α-cristobalite SiO$_2$(101) slab bearing 4.9 single silanols (≡Si-OH) per square nanometer of surface, band of the bend of OH bonded to Hf (mixed with the torsion of OH bonded to Si; one mode per cell) at the reacting site after the step Hf-O-H* + TiCl4 → Hf-O-TiCl3* + HCl (earlier: HfCl4 binds at O-H and loses Cl as HCl, then H2O replaces the grafted group's Cl with OH, releasing HCl (three times)), cell area 1.6 nm² by r²SCAN+rVV10 (remark: not checked against measurements; the product may have lower forms) -> integrated IR absorption intensity per cell, polarised along the surface normal 6.1 km/mol